Computed values

Crystal  Space group  System  Method  Remark  Result
dissociation of adsorbed N2H4 into adsorbed NH2NH and H on C2H5-precovered Ru(0001) (5.9 C2H5 per nm²)  -  in-plane cell area 1.02 nm²  r2SCAN+rVV10//rev-vdW-DF2  the same calculation in rev-vdW-DF2 missed its lab check on clean surfaces' barriers; any barrier to entering the layer is left out  energy of the activated complex relative to the reactant in the gas phase -0.06 eV
amorphous oxide of In and Zn in the atomic ratio 2:1  -  O atom (bonded to 2 In and 2 Zn at 1.96 to 2.33 Å), quenched sample no. 4, free of defects  LAK on r2SCAN geometries  such values missed their lab check; a learned potential made the glass; the sign means little, as η is near 1  ¹⁷O NMR quadrupolar coupling parameter C_Q 1.56 MHz
zircon-type ZrSiO4  -  F_{O}-Y_{Zr} pair, charge 0, atom: F with 1 Si at 1.66 Å, 1 Y at 2.33 Å and 1 Zr at 2.49 Å, part of the defect  r2SCAN ΔSCF  such values missed their lab check, which had only other elements  F 1s BE shift referenced to the fluorine-on-oxygen defect with charge +1 -0.30 eV; initial-state F 1s binding-energy shift with respect to the F_O defect with charge +1 -0.40 eV; final-state screening term in ΔEB(F 1s) relative to F_O(q = +1) 0.10 eV
SiO2 (amorphous, OH coverage 4.1 nm⁻²)  -  reaction O-H* + O-Ga(OH)2* → (O)2Ga(OH)* + H2O (condensation; following O-H* + GaMe3 → O-GaMe2* + CH4 and then O-GaMe2* + H2O → O-GaMe(OH)* + CH4 and then O-GaMe(OH)* + H2O → O-Ga(OH)2* + CH4; the grafted Ga is bonded to one O and one OH of the surface), in-plane supercell area of 1.45 nm²  r2SCAN+rVV10  one patch of a glass that a learned potential made; charges from the smooth valence density  q_Bader(reacting H) at the TS 0.65 e; q_Bader(reacting Ga) at the TS 1.94 e
dissociation of adsorbed MoOCl4 into adsorbed MoCl4 and O on CO-precovered Mo(110) (10.7 CO per nm²)  -  in-plane cell area 1.12 nm²  rev-vdW-DF2  this method puts whole depositions too far uphill; a pose with a barely broken bond is lower; an adsorbed state may be short-lived; it may split as it lands; a ligand has nearly left the adsorbed molecule  reaction energy relative to isolated adsorbed species, without coadsorbate interactions -1.61 eV
amorphous oxide of In and Zn in the atomic ratio 1:5  -  O atom (neighbours Zn at 2.02 Å (which has 4 O), Zn at 2.04 Å (5 O), Zn at 2.05 Å (4 O), In at 2.20 Å (6 O), Zn at 2.28 Å (5 O)), quenched, defect-free, sample ID 5, 1 eV broadening applied, energy calibrant: measured ZnO peak  r2SCAN with half a core hole  not checked against measurements; a learned potential made the glass  cross section at the 1st of 2 maxima in the O K-edge NEXAFS spectrum 0.95 Mb; maximum cross-section σ_max of O K-edge absorption peak 2 of 2 1.24 Mb
second intermediate in the aqueous cleavage of the Si-N bond of SiCl(OH)2-NHSiH3 (a cluster model of nitride with leftover Cl) by HF2⁻ with NH4⁺  -  3 further explicit waters, etchant at 1 mol/L, its parts already together, associative path; at this point: adduct  B3LYP-D4/C-PCM  -  d(Si–N) for the bond to the leaving group 1.909 angstrom; Si-F bond length (entering group) 1.628 angstrom; angle subtended at the central atom by the added group and the leaving group 90 deg
NaCl-type ZnO with 8.33% Na and 8.33% Sc substitution on the cation sublattice  -  cell and ions relaxed to zero stress, single Zn40Na4Sc4O48 SQS cell  r2SCAN+rVV10  -  volume per cation 19.75 Å3
amorphous In-Ga-Zn oxide (In:Ga:Zn = 10:1:1)  -  O atom (of a hydroxyl; neighbours In at 2.13 Å (which has 5 O), In at 2.16 Å (6 O); H at 0.986 Å; 0.99 Å from the defect) at interstitial H (charge -1; as a hydroxyl; nearest metals In at 2.4 Å, In at 2.5 Å, In at 2.7 Å, In at 2.9 Å and Ga at 3.2 Å)  LAK ΔSCF on r2SCAN geometries  a learned potential made the glass; it may ionize in a larger cell; metals trap two of the electrons, and in HSE06 such forms are almost never as stable as charge +1; includes a lasting rearrangement of the glass; without the cell's charged background, about 0.2 eV higher per unit of positive charge  ΔEB(O 1s) with respect to the pristine-film O average 1.04 eV
surface reaction Ru(CH3C(CH2)CH3)Cl(CO)3(ads) → RuCl(CO)3(ads) + CH3C(CH2)CH3(ads) on RuAl(110) with mixed Al/Ru termination  -  -  rev-vdW-DF2  this method puts whole depositions too far uphill; a ligand is bound by another atom than usual  reaction energy relative to isolated adsorbed species, without coadsorbate interactions -0.26 eV
VN  P-6m2  interstitial Cl, Cl takes a site of N and pushes that atom out, under 1 bar of Cl2, if no compound forms  PBEsol on rescaled r2SCAN geometries  not checked against measurements; the lowest interstitial has a host atom off its site, which may take a high barrier to reach; in the undisturbed crystal it would dissolve less, bind to vacancies much more strongly and perhaps move faster; the small cell strains the interstitial, raising its energy  log₁₀ ceq (dissolved Cl atoms per host atom, T = 100 °C) -117.1; log₁₀ ceq (dissolved Cl atoms per host atom, T = 400 °C) -67.0; log₁₀ ceq (dissolved Cl atoms per host atom, T = 800 °C) -43.8
otherwise hydrogen-covered silicon (110) face  -  band of the bend of SiH bonded to Ge and two Si (2 modes per cell) beside the reacting site before the step PH3(g) → PH2* + H* (at two bonded surface atoms (bare Ge and bare Ge)), in-plane cell area of 1.3 nm²  r2SCAN+rVV10  -  harmonic band position averaged over modes with intensities as weights 614 cm-1; harmonic band position after H → D exchange 454 cm-1
a-InGaZnO (In:Ga:Zn = 1:3:2)  -  O atom (bonded to 2 In and 1 Ga; 2.23 Å from the defect) at an O vacancy (charge +2; the missing O was bonded to 2 Ga; nearest metals Ga at 1.6 Å, Ga at 2.7 Å, Zn at 2.8 Å, Ga at 3.1 Å and In at 3.5 Å)  r2SCAN meta-GGA  not checked against measurements; a learned potential made the glass; includes a lasting rearrangement of the glass; without the cell's charged background, about 0.2 eV higher per unit of positive charge; with the core hole its sign may differ  O 1s XPS binding energy shift (initial-state approximation) referenced to the mean of all O sites in the defect-free film -0.57 eV; initial-state chemical shift of the O 1s XPS binding energy from the same atom's defect-free value 0.00 eV
second intermediate in the aqueous cleavage of the Si-Si bond of SiH(NH2)2-SiH3 (a cluster model of silicon-rich nitride) by water  -  3 further explicit waters, in pure water, associative path; at this point: adduct  B3LYP-D4/C-PCM  -  Si–Si distance to the leaving group 2.362 angstrom; Si-O bond length (entering group) 1.644 angstrom; angle subtended at the central atom by the added group and the leaving group 120 deg
surface reaction Al(CH3)2Cl(ads) → Al(CH3)2(ads) + Cl(ads) on Al/Rh-terminated RhAl(110) initially covered with 11.9 F adatoms per nm²  -  in-plane cell area 1.01 nm²  rev-vdW-DF2  this method missed its lab check on clean surfaces' barriers; the layer has a lower arrangement that the search missed; the surface itself rearranges; may include a further rebuilding of the surface; any barrier to entering the layer is left out  energy of the activated complex relative to the reactant in the gas phase -1.49 eV
F⁻ attack on a Zr(OH)3-OZr(OH)3 cluster representing ZrO2 with Zr–O bond rupture in aqueous medium  -  with 3 extra explicit water molecules and 1 M etchant, route where the new group first attaches to the metal  LC-ωPBE-D3(BJ)/SMD//B3LYP-D4  this method missed its lab check; the change with temperature is unreliable; the metal has fewer neighbors than in many solids, so may react far more easily than its film; the metal may hold too few waters; ωB97M-V's barriers on metals are below measured ones; forms with a further bridge, which can be much lower, were left out  log10(k_Eyring/s⁻¹) per bond at 80 °C with 1 mol/L etchant 4.8
bare m-HfO2(001) surface  -  surface O atom (bonded to 2 Hf, and to Zr of the adsorbate; 0.1 Å above the adsorbate-free surface's top heavy atom) beside intact adsorbed ZrCl4, at a coverage of 0.95/nm²  PBEsol ΔSCF on r2SCAN+rVV10 geometries  its lab check passed, but had no case like this; the surface is metastable, as it has a lower form; partly dissociated, with a bond stretched by over 18%; a bond of the surface opens  O 1s binding energy (referenced to the vacuum level of the adsorbate-free surface, calibrated to one measured line) 535.70 eV; O 1s chemical shift referenced to the substrate's own O 1s line -0.48 eV
bare Ir(111)  -  C atom (in C11H10Co2O5; bonded to O and Co, and to Ir of the surface; one of 2 alike) of the adsorbed product of the step CCTBA → CO* + C11H10Co2O5* (CCTBA dissociates at its Co-C bond), coverage 0.98 per nm²  PBEsol ΔSCF on r2SCAN+rVV10 geometries  its lab check passed, but had no case like this; the product may have lower forms  C 1s core-level binding energy relative to EF (calibrated against one experimental peak) 285.71 eV
reaction Al(N(CH3)2)3* + Ni(tmeda)Cl2* → Al(N(CH3)2)3Cl* + Ni(tmeda)Cl* on Al-terminated Ni2Al3(10-11)  -  tmeda: tetramethylethylenediamine  RPBE//rev-vdW-DF2  this method puts whole depositions too far uphill  reaction energy relative to isolated adsorbed species, without coadsorbate interactions 0.03 eV
amorphous oxide of In and Ga in the atomic ratio 2:1  -  O atom (bonded to 2 In and 1 Ga; 3.80 Å from the defect) at an O vacancy holding one H (charge +1; as H on metal; the missing O was bonded to 2 In and 1 Ga; nearest metals Ga at 1.9 Å, In at 2.1 Å, In at 2.2 Å, In at 3.4 Å and In at 3.6 Å)  HSE06 on r2SCAN geometries  such values missed their lab check; a learned potential made the glass  ¹⁷O NMR quadrupolar coupling parameter C_Q 5.04 MHz
alpha-aluminum(III) oxide  R-3c, rhombohedral  Hf_{Al}-N_{O} pair, charge -1, spin 1/2, about C1 symmetry, nucleus: Hf with 1 N at 2.05 Å and 5 O at 2.06 to 2.21 Å, part of the defect and with the most spin  PBEsol on HSE06 geometries  -  local spin population from Voronoi analysis 0.508 electrons
interstitial-type O defect near the boundary of non-crystalline SiO2 on non-crystalline InGaZnO4  -  5.7 Å into the amorphous InGaZnO4 from interface 1, bonded to 1 In + 1 O + 1 Zn at charge +2, bonded to 2 Ga + 1 In + 1 Zn at charge -2, Fermi level at the VBM of amorphous InGaZnO4, against O2 molecules  r2SCAN meta-GGA  one site in one model; its depth differs with its charge; not checked against measurements  formation energy of the defect with charge q = +1 0.85 eV
SiH3CH3* dissociation into SiH2CH3* and H* on Si-terminated Mo3Si(110) with 17.0 preadsorbed O atoms per nm²  -  in-plane cell area 1.35 nm²  rev-vdW-DF2  this method missed its lab check on clean surfaces' barriers; the layer has a lower arrangement that the search missed; the surface itself rearranges; counts from the reactant's rearranged layer; the top may be too high, as its layer is in a higher form than the reactant's; the search may have missed a lower arrangement of the layer; may include a further rebuilding of the surface  energy of the activated complex relative to the reactant in the gas phase 0.38 eV
SiF3CH3 adsorbed on the (131) surface of C54-phase TiSi2 with mixed Si/Ti termination (lattice parameters a < b < c)  -  -  optB88-vdW//rev-vdW-DF2  the same calculation in rev-vdW-DF2 missed its lab check  adsorption energy E_ads (negative = bound) -0.87 eV; energy of formation from CH4(g), SiH4(g), HF(g) and H2(g) -4.89 eV
subsurface interstitial O under the Si-terminated ZrSi2(021) surface  -  axes c < a < b, 1.6 O atoms/nm², most stable site up to 2.58 Å deep  rev-vdW-DF2  -  lowest of the three O normal-mode frequencies in a rigid host 226 cm-1; middle of the three vibrational frequencies of O (host atoms fixed) 433 cm-1; highest of three vibrational eigenfrequencies with only the O atom free to move 710 cm-1
CO on Ti5Si3(0001) with mixed Si/Ti termination  -  in-plane cell area 1.44 nm²  r2SCAN+rVV10//rev-vdW-DF2  not checked against measurements; the surface itself rearranges; at best metastable in rev-vdW-DF2; run without spin, with rev-vdW-DF2's change with spin added  average adsorption energy per adsorbate at a coverage of 15.3 nm⁻² (negative if bound) -0.95 eV
pristine AlN(10-10)  -  surface Al atom (bonded to 3 N, and to C of the adsorbate; level with the adsorbate-free surface's top heavy atom) beside intact adsorbed CF2, at a coverage of 1.08/nm²  r2SCAN on r2SCAN+rVV10 geometries  at best metastable, as a reacted form is lower  atoms-in-molecules (AIM) charge on Al in the ground state 2.35 e; atoms-in-molecules (AIM) charge on Al with the core vacancy present and its charge counted 2.51 e
bare TiN(100)  -  surface Ti atom (bonded to 5 N, and to Si of the adsorbate; 0.1 Å below the adsorbate-free surface's top heavy atom) beside reacted SiI4 (split into I3Si (on Ti) and I (on Ti)), coverage 0.86 per nm²  r2SCAN ΔSCF on r2SCAN+rVV10 geometries  its lab check passed, but had no case like this; other products may be lower  Ti 2p3/2 chemical shift referenced to the substrate's own Ti 2p3/2 line 0.01 eV; initial-state term of ΔEB(Ti 2p3/2) relative to the substrate line -0.01 eV; final-state contribution to the Ti 2p3/2 core-level shift relative to the substrate peak 0.02 eV
Nb2N  P-31m  Sc migration by the vacancy mechanism, on Nb's site, paired with a vacancy of Nb  PBEsol on r2SCAN geometries  not checked against measurements  solute–vacancy binding enthalpy at 0 K (positive when the pair is bound) -0.03 eV
a-InGaZnO (In:Ga:Zn = 3:1:1)  -  O atom (bonded to 2 In, 1 Ga and 1 Zn; 3.19 Å from the defect) at interstitial H (charge -1; as H on metal; nearest metals In at 1.8 Å, In at 2.0 Å, Ga at 3.2 Å, Zn at 3.3 Å and Ga at 3.5 Å)  r2SCAN meta-GGA  such values missed their lab check; a learned potential made the glass; usually not the lowest form at this charge  ¹⁷O NMR quadrupolar coupling parameter C_Q -2.51 MHz; η (EFG) 0.72
HF on F-precovered Rh(111) (11.9 F/nm²)  -  in-plane cell area 1.01 nm²  rev-vdW-DF2  this method missed its lab check on clean surfaces; an adsorbed state may be short-lived  adsorption energy E_ads (negative = bound) -0.65 eV
4H-SiC  P63mc  B on C's site next to Mg on Si's site, on the quasi-cubic site of C and the quasi-cubic site of Si, net spin 0 μB at charge -1 and 1 μB at charge -2, in a metastable form at charge -1  HISS + one-dimensional multiphonon theory with HSE06 coupling  other routes probably dominate; such values missed their lab check badly, and real capture can be far faster  σn(T = 300 K) for direct multiphonon capture of an electron at a defect of charge -1 6.9e-21 cm²